At the MS-B86bl level, triclinic Pd2Sn2Te5Se3 [P1] (remark: doubtful: it includes the strain energy of another functional's geometry) shows an energy of mixing from PdSnSe4 and PdSnTe4 in the P21/c structure of 14.63 meV/atom.